Calculated properties

When AlSBr (C2/m) is calculated with r2SCAN+D3(BJ), the mean distance between the Br site and its first-shell neighbors is 2.247 Å.